crystal  symmetry  system  method  result
LiMgGe3N5  P21/c  no spin  r2SCAN  theoretical bandgap 2.92 eV
BaRuO4  P21/c  -  r2SCAN  ΔE<sub>f</sub> -1.81 eV atom⁻¹
Fe-Co-Ga compound Fe<sub>3</sub>Co<sub>2</sub>Ga<sub>3</sub>  R3m  -  PBEsol+DMFT at 600 K with a fixed double counting, paramagnetic  E<sub>g</sub> (DMFT, paramagnetic) 0.0 eV; largest single-axis instantaneous local moment from dynamical mean-field theory 2.72 μB; largest PM-state long-lived site magnetic moment along one axis calculated with DMFT 2.49 μB
gallium sulfide (Ga<sub>3</sub>S<sub>7</sub>)  Cc  -  r²SCAN+rVV10  net magnetic moment μ 0.00 μB/atom